According to r2SCAN, MnSiN2 (manganese silicon nitride) (Pna21) has a highest phonon frequency of 993 cm-1, a highest longitudinal phonon frequency at gamma of 993 cm-1, a mean phonon frequency of 486 cm-1, a Debye temperature of the mean phonon frequency of 933 K, a widest phonon gap of 84 cm-1 and a zero point energy of 90.5 meV/atom.
At the r²SCAN+U level, K2Mn(SO4)2·2H2O (P-1) shows a highest phonon frequency of 3634 cm-1, a highest longitudinal phonon frequency at gamma of 3634 cm-1, a mean phonon frequency of 701 cm-1, a Debye temperature of the mean phonon frequency of 1345 K, a widest phonon gap of 1690 cm-1 and a zero point energy of 130.4 meV/atom.
According to r²SCAN+rVV10, Pb3Bi2S6 (C2/m) has a highest phonon frequency of 291 cm-1, a mean phonon frequency of 131 cm-1, a Debye temperature of the mean phonon frequency of 252 K, a widest phonon gap of 0 cm-1, a zero point energy of 24.4 meV/atom and an isochoric specific heat at 298 K of 0.213 J/(g K).
At the r²SCAN+U level, Sr2Fe2O5 (Ima2) shows a highest phonon frequency of 704 cm-1, a highest longitudinal phonon frequency at gamma of 698 cm-1, a mean phonon frequency of 303 cm-1, a Debye temperature of the mean phonon frequency of 580 K, a widest phonon gap of 0 cm-1 and a zero point energy of 56.3 meV/atom.